First-principles data

## ZnY3N [Pmmm], on the lattice of MgY3N
LDA results
lowest zone-centre optic mode frequency (negative when imaginary): 59.90 cm⁻¹

## 2H-WTe2 [P63/mmc], +1.6% uniaxial strain along [0001], other dimensions held
LDA results
lowest zone-centre optic mode frequency (negative when imaginary): 22.83 cm⁻¹

## RbCdCl3 [P6_3/mmc], +0.75% biaxial strain in the (10-10) plane
PET-OMat-S (machine-learned potential) results
lowest zone-centre optic mode frequency (negative when imaginary): -29.03 cm⁻¹

## Cu2SnSeTe2 [Cmc21]
r2SCAN results
remark: metallic, and in good metals electrons carry most of the heat; the lattice part leaves out scattering by electrons, so may be too high
lowest zone-centre optic mode frequency (negative when imaginary): 35.04 cm⁻¹
orientation-averaged phonon thermal conductivity at 300 K: 5.511 W/(m·K)
directionally averaged lattice thermal conductivity at 300 K without isotope scattering: 5.590 W/(m·K)